AgCuCdSnSe₂S₂ [No. 5] (1 + 1 superlattice) was studied in DFT-LDA, where its energy of formation equals -0.4 eV per atom.
Within AM05, HfInN₂ [No. 129] (2 + 2 superlattice) is found to have a density of states within about 0.4 eV of the Fermi level of 0.183 states/eV per atom.
Within r2SCAN meta-GGA, Nb2WAl [P4/mmm] is found to have a density of states within about 0.4 eV of the Fermi level of 0.655 states/eV per atom.
Ba₂Sr₂Pt₂AuZn [No. 187] (2 + 2 superlattice) was studied in HSE06 hybrid DFT, where its density of states within about 0.4 eV of the Fermi level equals 0.526 states/eV per atom.
NbIrNi4 [F-43m] was studied in MS-B86bl (remark: doubtful: it includes the strain energy of another functional's geometry), where its energy of formation equals -0.3 eV per atom.
A15 Ta3Ge [Pm-3n] was studied in r2SCAN meta-GGA, where its energy of formation equals -0.2 eV per atom.
Within PET-OMat-S (machine-learned potential), NbCoSi [No. 216] is found to have an energy of formation of -0.6 eV per atom.
Within r2SCAN-L, KNaYb₂Se₄ [No. 187] (1 + 1 superlattice) is found to have a hole mass (harmonic mean over directions) of 0.530 m_e.
Within PET-OMAD-S (machine-learned potential), Sc₆HfZr [No. 6] (1 + 1 superlattice) is found to have a volume of 23 Å³ per atom.
Within DFT (PBEsol), HfTiCo2Pd2In2 [P4mm] (1 + 1 superlattice) is found to have a density of 10.68 g/cm³, a mean distance to the nearest neighbour of 2.637 Å, a lattice constant a of 4.245 Å, a lattice constant c of 6.786 Å, a mean distance from Hf to its 13 nearest neighbours of 2.860 Å and a mean distance from Ti to its 13 nearest neighbours of 2.817 Å.
Within HSE06 hybrid DFT, CdZn₂Sb₂ [No. 164] is found to have a density of states within about 0.4 eV of the Fermi level of 0.200 states/eV per atom.
Within SG4, Mo₄Ir₂PtAg [No. 25] is found to have a volume of 15 Å³ per atom.
Bi₂TaVO₈ [No. 119] (1 + 1 superlattice) was studied in DFT-LDA (remark: doubtful: it includes the strain energy of another functional's geometry), where its energy of formation equals -2.3 eV per atom.
Within HSE06 hybrid DFT, Ag₂CuNiIn₄ [No. 187] (1 + 1 superlattice) is found to have a computed band gap of 0.0 eV.
LiIrNiGa [No. 216] was studied in M11-L, where its density of states within about 0.4 eV of the Fermi level equals 0.302 states/eV per atom.
BaSr2Mg [P4mm] was studied in MACE-MPA-0 (machine-learned potential), where its shear modulus (Hill average) equals 9.49 GPa, its Young's modulus (Hill average) equals 23.39 GPa, its elastic constant C11 equals 25.96 GPa, its elastic constant C12 equals 8.06 GPa, its elastic constant C13 equals 10.90 GPa and its elastic constant C33 equals 19.73 GPa.